1. cubic rocksalt (B1) AlN with strontium and tin substituting 8.33% and 8.33% of the cations, respectively, stress-free, one quasi-random Al40Sr4Sn4N48 cell: r2SCAN+rVV10 effective coordination number of N 5.2, mean bond length of N 2.054 Å
2. Ca-Si co-doped h-BN-like GaN (8.33% Ca, 8.33% Si of cation sites), constrained to be planar, clamped to the wurtzite phase's (0001) plane at +2% biaxial strain, one quasi-random Ga40Ca4Si4N48 cell: r2SCAN+rVV10 effective coordination number of N 3.2, mean bond length of N 1.891 Å